Formula, Case, Functional, Remark, Standard reduction potential on the SHE scale [V]
aqueous half-reaction [Ti(OH)4(H2O)2] + H⁺ + e⁻ ⇌ [Ti(OH)3(H2O)3], -, ωB97M-V/SMD//B3LYP-D4 with 12 explicit outer waters, the method's mean absolute error on like measurements is 0.19 V, 0.03
"aqueous [Au(OH)2(H2O)2]⁺/[Au(OH)2]⁻ redox couple (2 e⁻, 2 H2O released on reduction)", -, ωB97M-V/SMD//B3LYP-D4 with 12 explicit outer waters plus a DLPNO-CCSD(T) correction found without them, the method's mean absolute error on like measurements is 0.09 V, 0.92
the aqueous half-reaction [Mn(OH)(H2O)5]²⁺ + H⁺ + e⁻ ⇌ [Mn(H2O)6]²⁺, -, ωB97M-V/SMD//B3LYP-D4 with no outer waters, this method missed its lab check; the method's mean absolute error on like measurements is 0.49 V, 1.79
aqueous half-reaction [Fe(C3H4N2)(H2O)5]³⁺ + e⁻ ⇌ [Fe(C3H4N2)(H2O)5]²⁺, "ligand, in any protonation state: imidazole", PBE0-D3(BJ)/SMD//B3LYP-D4 with 12 explicit outer waters, the method's mean absolute error on like measurements is 0.19 V, 0.92